Calculated properties

At the PBE+SOC level, a free-standing 2D crystal of SnSSe shows an E_vac − E_CBM of 5.07 eV.